[a mean-field microkinetic model on rev-vdW-DF2 (worse than guessing on published processes)] thermal ALD of Ir on Ir(111) from Ir(Me-amd)(CO)2, then Si2H6, doses: 10 Pa for 2 s then 100 Pa for 10 s, with 5 s purges, Me-amd: N,N'-dimethylacetamidinate (remark: this model missed its lab check; the model has no sink for the precursor's carbon, so any that stays limits growth; no growth of Ir, with solid Si3N4 favoured; that may be false, as this functional puts deposition too far uphill): net Ir growth per cycle (100 °C) = 0.019 atoms/nm²